Computed values

With r²SCAN+rVV10, we obtain for antimony(0001) bonded to diamond-structured carbon(111) (remark: this method failed its lab check) a work of separation of 0.30 J/m², a work of adhesion (at most twice the metal's surface energy) of 0.30 J/m² and a contact angle of 90 degrees. In the lab, Sb on C (diamond) shows a work of adhesion of 0.18 J/m² (liquid metal, contact angle).
With r²SCAN+rVV10, we obtain for orthorhombic aluminum titanate (010)/tetragonal AlInP₂(100) [zincblende (110)] a work of separation of 0.65 J/m², a shortest distance across of 1.70 Å and an interface dipole of 0.54 eV.
With r²SCAN+rVV10, we obtain for cubic magnesium aluminate (111)/orthorhombic strontium carbonate (001) a work of separation of 2.07 J/m², a shortest distance across of 1.80 Å and an interface dipole of 0.97 eV.
Calculations on Fm-3m InTe(111) on R-3m PdCoO2(0001) with r²SCAN+rVV10 yield a work of separation of 2.74 J/m², a shortest distance across of 2.52 Å and a contact potential of -0.42 eV.
Calculations on nickel(111) bonded to lanthanum oxybromide (001) with r²SCAN+rVV10 (remark: this method failed a lab check: a work of adhesion's change between two substrates) yield a work of separation of 0.54 J/m², a work of adhesion (at most twice the metal's surface energy) of 0.54 J/m² and a contact angle of 141 degrees.
Calculations on hexagonal rhenium(0001)/hexagonal dihafnium sulfide (0001) with r²SCAN+rVV10 yield a work of separation of 4.95 J/m², a shortest distance across of 2.58 Å and a contact potential of 0.47 eV.
With r²SCAN+rVV10, we obtain for CsCl-type VTc(110)/hexagonal La₁₀Si₈O₃(10-10) a work of separation of 2.99 J/m², a shortest distance across of 2.37 Å and a contact potential of 1.83 eV.
With r²SCAN+rVV10, we obtain for cubic cobalt monosilicide (111)/hexagonal magnesium(0001) a work of separation of 2.59 J/m², a shortest distance across of 2.53 Å and a contact potential of 1.19 eV.
Calculations on cubic manganese sulfide (100)/orthorhombic germanium selenide (001) with r²SCAN+rVV10 yield a work of separation of 0.45 J/m², a shortest distance across of 2.64 Å and an interface dipole of 0.25 eV.
Calculations on calcium(001) bonded to Ti-terminated Ti₂AlN(0001) with r²SCAN+rVV10 yield a work of separation of 2.06 J/m², a work of adhesion (at most twice the metal's surface energy) of 1.10 J/m², a contact angle of 0 degrees and a spacing of 2.81 Å.
With r²SCAN+rVV10, we obtain for hexagonal tungsten diboride (10-12)/monoclinic barium orthotitanate (001) (remark: this method failed a lab check: work of separation) a work of separation of 1.57 J/m².
Calculations on cadmium(0001) bonded to Sn-terminated strontium stannate (010) with r²SCAN+rVV10 (remark: this method failed a lab check: a work of adhesion's change between two substrates) yield a work of separation of 1.07 J/m², a work of adhesion (at most twice the metal's surface energy) of 0.92 J/m² and a contact angle of 0 degrees.
Calculations on tetragonal MnIr(112)/cubic zinc sulfide (110) with r²SCAN+rVV10 (remark: this method failed a lab check: work of separation) yield a work of separation of 1.91 J/m².
Calculations on cubic lanthanum antimonide (100)/tetragonal dimolybdenum nitride (001) with r²SCAN+rVV10 yield a work of separation of 1.79 J/m², a shortest distance across of 2.46 Å and a contact potential of 0.21 eV.
With r²SCAN+rVV10, we obtain for trigonal SrMg₂N₂(0001)/cubic silver molybdate (111) a work of separation of 1.89 J/m², a shortest distance across of 2.00 Å and an interface dipole of -0.18 eV.
Calculations on tetragonal barium molybdate (001)/cubic perovskite strontium manganite (100) with r²SCAN+rVV10 yield a work of separation of 1.41 J/m², a shortest distance across of 2.01 Å and an interface dipole of -1.07 eV.
With r²SCAN+rVV10, we obtain for rhodium(111) bonded to brookite-structured titanium dioxide (110) (remark: this method failed a lab check: a work of adhesion's change between two substrates) a work of separation of 1.24 J/m², a work of adhesion (at most twice the metal's surface energy) of 1.24 J/m² and a contact angle of 122 degrees.
Calculations on cubic rubidium auride oxide (110)/rhombohedral KNdTe₂(10-14) with r²SCAN+rVV10 yield a work of separation of 0.53 J/m², a shortest distance across of 2.05 Å and an interface dipole of -2.20 eV.
With r²SCAN+rVV10, we obtain for body-centered cubic molybdenum(110)/orthorhombic aluminum tantalate (010) (remark: this method failed a lab check: work of separation) a work of separation of 1.72 J/m².
With r²SCAN+rVV10, we obtain for Cu3Au-type NbIr₃(111)/tetragonal platinum(II) sulfide (112) (remark: this method failed a lab check: work of separation) a work of separation of 2.91 J/m².
Calculations on P4/nmm SnO(001) on I-42d CuPN2(101) with r²SCAN+rVV10 yield a work of separation of 0.92 J/m², a shortest distance across of 2.21 Å and an interface dipole of -0.42 eV.
Calculations on ruthenium aluminide (110) bonded to Zr-terminated strontium zirconate (101) with r²SCAN+rVV10 (remark: this method failed a lab check: a work of adhesion's change between two substrates) yield a work of separation of 1.66 J/m², a work of adhesion (at most twice the metal's surface energy) of 1.66 J/m² and a contact angle of 113 degrees.
Calculations on copper(111) bonded to Sr-terminated strontium zirconate (101) with r²SCAN+rVV10 (remark: this method failed a lab check: a work of adhesion's change between two substrates) yield a work of separation of 0.98 J/m², a work of adhesion (at most twice the metal's surface energy) of 0.98 J/m² and a contact angle of 118 degrees.
Calculations on tetragonal niobium tetratelluride (100)/half-Heusler yttrium platinum antimonide (110) with r²SCAN+rVV10 (remark: this method failed a lab check: work of separation) yield a work of separation of 1.00 J/m².